low-density amorphous structure of InGaZnO<sub>4</sub> at 5.24 grams per cubic centimetre, In atom (bonded to 6 O; 3.96 Å from the defect) at an O vacancy holding one H (charge +1; as H on metal; the missing O was bonded to 1 In, 1 Ga and 1 Zn; nearest metals Zn at 1.9 Å, In at 2.2 Å, Zn at 2.7 Å, Ga at 2.9 Å and In at 3.2 Å)
functional: LAK on r2SCAN geometries
remark: such values missed their lab check, which had only other elements; a learned potential made the glass
quadrupole coupling C_Q of ¹¹⁵In: -129 MHz